Formula; System; Method; Wiberg index of the scissile Al–P bond to the leaving group; Partial charge on the central Al from IAO population analysis [e]; IAO charge on the leaving P [e]
TS3 (AlCl₂(H₂O)-PH₂ + HCl, Al–P cleavage path, AlP cluster model, aq.); "3 further explicit waters, etchant at 1 mol/L, its parts already together, a path on which the metal first binds the new group; at this point: Al-P breaks"; ωB97M-V/SMD//B3LYP-D4; 0.20; 1.03; 0.12